r²SCAN predicts that WRh2 (I4/mmm, tetragonal) has an elastic Debye temperature of 413.7 K.
MACE-MPA-0 (machine-learned potential) predicts that Sr2AuGa (Amm2, orthorhombic) (remark: doubtful: it relaxed to a cell whose proportions differ from the given one's by over 8%) has a volume of 30.7 Å³/atom.